Computed values

PdCsH<sub>2</sub> (Cmcm) by DFT-r2SCAN → average QTAIM charge of Cs 0.77 e, average QTAIM charge of Pd -0.15 e, average QTAIM charge of H -0.31 e
AgLaBaS<sub>3</sub> (Pnma) by r²SCAN+rVV10 → average QTAIM charge of Ag 0.25 e, average QTAIM charge of Ba 1.46 e, average QTAIM charge of La 1.93 e, average QTAIM charge of S -1.21 e
LiInSe2 (Pna21) by r²SCAN+rVV10 → average QTAIM charge of Li 0.88 e, average QTAIM charge of In 1.17 e, average QTAIM charge of Se -1.02 e
Rh<sub>4</sub>LaCa (F-43m) by DFT-r2SCAN → average QTAIM charge of Ca 1.33 e, average QTAIM charge of La 1.42 e, average QTAIM charge of Rh -0.69 e
FeK<sub>3</sub>As<sub>2</sub>O<sub>6</sub> (P-3m1) by r²SCAN+U → average QTAIM charge of K 0.84 e, average QTAIM charge of Fe 1.99 e, average QTAIM charge of As 1.66 e, average QTAIM charge of O -1.30 e
CrGdSeO<sub>6</sub> (P-31c) by r²SCAN+U → average QTAIM charge of Gd 2.30 e, average QTAIM charge of Cr 1.89 e, average QTAIM charge of Se 2.91 e, average QTAIM charge of O -1.18 e
C<sub>2</sub>H<sub>8</sub>N<sub>4</sub>O<sub>4</sub>Se (P-1) by r²SCAN+rVV10 → average QTAIM charge of C 1.92 e, average QTAIM charge of H 0.53 e, average QTAIM charge of O -1.19 e, average QTAIM charge of N -1.33 e, average QTAIM charge of Se 2.04 e
RhCuTe<sub>4</sub> (P2/m) by r²SCAN+rVV10 → average QTAIM charge of Cu 0.19 e, average QTAIM charge of Rh -0.17 e, average QTAIM charge of Te 0.00 e
Fe<sub>7</sub>Mo<sub>6</sub> (R-3m) by DFT-r2SCAN → average QTAIM charge of Mo 0.24 e, average QTAIM charge of Fe -0.21 e
C<sub>6</sub>H<sub>2</sub>CdN<sub>2</sub>O<sub>4</sub> (P2<sub>1</sub>/c) by r²SCAN+rVV10 → average QTAIM charge of Cd 1.41 e, average QTAIM charge of C 0.97 e, average QTAIM charge of O -1.24 e, average QTAIM charge of N -1.28 e, average QTAIM charge of H 0.13 e
CrBaS<sub>3</sub> (P6<sub>3</sub>/mmc) by DFT-r2SCAN → average QTAIM charge of Ba 1.55 e, average QTAIM charge of Cr 1.40 e, average QTAIM charge of S -0.98 e
Zr<sub>3</sub>Hf<sub>4</sub>ScN<sub>8</sub> (R-3m) by DFT-r2SCAN → average QTAIM charge of Sc 1.74 e, average QTAIM charge of Hf 2.12 e, average QTAIM charge of Zr 1.91 e, average QTAIM charge of N -1.99 e
C<sub>12</sub>H<sub>28</sub>Br<sub>12</sub>Cu<sub>6</sub>N<sub>4</sub>Pb (R-3) by r²SCAN+rVV10 → average QTAIM charge of N -1.07 e, average QTAIM charge of H 0.15 e, average QTAIM charge of Pb 1.19 e, average QTAIM charge of Cu 0.50 e, average QTAIM charge of C 0.25 e, average QTAIM charge of Br -0.61 e
GaZn<sub>2</sub>Y<sub>6</sub> (Immm) by DFT-r2SCAN → average QTAIM charge of Y 1.05 e, average QTAIM charge of Zn -1.91 e, average QTAIM charge of Ga -2.49 e
Ga<sub>3</sub>InAg<sub>4</sub>Ca<sub>2</sub> (P-4m2) by DFT-r2SCAN → average QTAIM charge of Ca 1.44 e, average QTAIM charge of Ag -0.67 e, average QTAIM charge of In 0.12 e, average QTAIM charge of Ga -0.11 e
Zn4Si2O7(OH)2·H2O (Imm2) by DFT-r2SCAN → average QTAIM charge of Zn 1.37 e, average QTAIM charge of H 0.60 e, average QTAIM charge of Si 3.33 e, average QTAIM charge of O -1.45 e
SnInAgSe<sub>4</sub> (Imma) by r²SCAN+rVV10 → average QTAIM charge of Ag 0.35 e, average QTAIM charge of In 1.25 e, average QTAIM charge of Sn 1.37 e, average QTAIM charge of Se -0.74 e
YCoAl (Pnma) by DFT-r2SCAN → average QTAIM charge of Y 1.51 e, average QTAIM charge of Co -2.14 e, average QTAIM charge of Al 0.64 e
VAgCl<sub>6</sub> (R-3) by DFT-r2SCAN → average QTAIM charge of Ag 0.75 e, average QTAIM charge of V 1.97 e, average QTAIM charge of Cl -0.45 e
CdCeNa<sub>2</sub>Se<sub>4</sub> (P2/m) by r²SCAN+rVV10 → average QTAIM charge of Na 0.85 e, average QTAIM charge of Ce 1.87 e, average QTAIM charge of Cd 0.90 e, average QTAIM charge of Se -1.12 e
Sc4Ir2In5 (P2/m) by DFT-r2SCAN → average QTAIM charge of Sc 1.52 e, average QTAIM charge of Ir -1.83 e, average QTAIM charge of In -0.49 e
GaGeMoO<sub>6</sub> (P4<sub>2</sub>nm) by r²SCAN+U → average QTAIM charge of Ga 2.05 e, average QTAIM charge of Ge 2.57 e, average QTAIM charge of Mo 2.72 e, average QTAIM charge of O -1.22 e
GaCo<sub>8</sub>Sc<sub>3</sub> (R3m) by DFT-r2SCAN → average QTAIM charge of Sc 1.50 e, average QTAIM charge of Co -0.55 e, average QTAIM charge of Ga -0.09 e
VNpCa<sub>2</sub>O<sub>6</sub> (P2<sub>1</sub>/c) by r²SCAN+U → average QTAIM charge of Ca 1.60 e, average QTAIM charge of Np 2.60 e, average QTAIM charge of V 1.99 e, average QTAIM charge of O -1.30 e